Ti5TaRu6 in No. 71 was studied in PET-OMat-S (machine-learned potential), where its softest optical mode frequency at q = 0 (negative if unstable) equals 127.6 cm^-1.

Mg3HfAu4 in No. 123 was studied in PBEsol, where its bulk modulus B equals 99 GPa.

Within r²SCAN+D3(BJ), the neutral Sr vacancy (V_Sr) in BaSrNCl in No. 160 (28-atom cell, chemical potentials of the pure elements) is found to have a ΔEf of 4.4 eV.

The neutral Sr vacancy (V_Sr) (4-fold site) in Sr3Ta2O8 in No. 166 (52-atom supercell) was studied in PBEsol (remark: doubtful: the cell's symmetry or starting geometry may have kept it from a lower structure), where its highest spin magnetic moment among all atomic sites equals 0.337 μ_B.

Within HSE06, Zr substituting for Hf in Hf2TaNbGe2 in Immm (1 in 10) is found to have a DOS within ~0.4 eV of EF of 0.355 states/eV per atom.

The neutral Ge vacancy (V_Ge) in SrNiGe2 in No. 166 (32-atom cell, chemical potentials of the pure elements) was studied in HSE06 (remark: doubtful: it includes the strain energy of another functional's geometry), where its ΔEf equals 1.6 eV.

Within PBEsol, CoNi8 in No. 139 is found to have a DOS within ~0.4 eV of EF of 1.372 states/eV per atom, a spin polarisation of the electronic states near the Fermi level of -67.85 % and a highest spin magnetic moment among all atomic sites of 1.794 μ_B.

Within HSE06, the (100) surface plane of Sn3Ge2Si in No. 119 (d_slab = 4.3 Å, hydrogen termination) (remark: doubtful: it includes the strain energy of another functional's geometry) is found to have an excess energy per unit surface area vs. the bulk and free H2 molecules of 0.330 J m⁻².

Nb8RuAl3C4 in Imm2 was studied in HSE06, where its ΔEf equals -0.6 eV per atom.

In at the Sn position (In_Sn) in SnWO5 in No. 5 (1-in-4 replacement) was studied in WC, where its total magnetization of the cell equals 1 μ_B and its highest spin magnetic moment among all atomic sites equals 0.732 μ_B.

Within HSE06, a neutral Se vacancy in Cd2GeSe4 in I-42m (35-atom cell) is found to have an average nearest-neighbor outward relaxation at the defect site of -0.074 Å and a maximum host-atom displacement of 0.706 Å.

CaBi2O6 in P-31m was studied in MACE-MPA-0 (machine-learned potential), where its volume per atom equals 15 A^3/atom.

A free-standing 2D crystal of V2Sn2S5Se3 in No. 8 (1 layer thick) was studied in r²SCAN+D3(BJ), where its cleavage energy Ecl equals 0.3 J m⁻².

The (100) surface plane of TiGeO4 in No. 119 (slab thickness = 3.7 Å) was studied in HSE06, where its average distance from each atom to its closest neighbor equals 1.813 Å, its vertical distance between the film's topmost and bottommost nuclei equals 2.901 Å and its shortest interatomic distance equals 1.778 Å.

Within r²SCAN+SOC, the (0001) surface plane of LaY4 in No. 166 (slab thickness = 14.4 Å) is found to have a work function of 3.3 eV.

Within PBEsol, the (001) surface plane of Cd2SiO4 in No. 70 (slab thickness = 14.8 Å) is found to have a theoretical minimum direct band gap of 1.390 eV.